Calculations on Mg16ReSb7N24 in No. 6 (non-spin-polarized) with r²SCANh yield a ΔH_f of -0.53 eV atom⁻¹.

With DFT-r2SCAN, we obtain for Hf5Ge2N4 in No. 187 a ΔH_f of -1.42 eV atom⁻¹.

With DFT-HSE06, we obtain for Li2NH (dilithium imide) in No. 62 a ΔH_f of -0.51 eV atom⁻¹. In experiments on Li2NH (cubic), the formation enthalpy is -221 kJ/mol (298 K).

Calculations on Nd9Pt26B10 in No. 139 with DFT-r2SCAN yield a ΔH_f of -0.92 eV atom⁻¹.